Crystal	Symmetry	Theory	Result	measured
Na2GaAlTe4	I-42m, no. 121	HSE	calculated minimum direct energy gap 1.46 eV	-
CsMnF4	P-62m, no. 189	r2SCAN+U+rVV10	largest atom-resolved magnetic moment 3.24 μ_B; net magnetization 0.00 T; energy change from FM to the most stable non-FM ordering -26.7 meV per magnetic atom	CsMnF4 (phase not stated): ordered moment = 4.04 μB (powder, for Mn, neutron diffraction)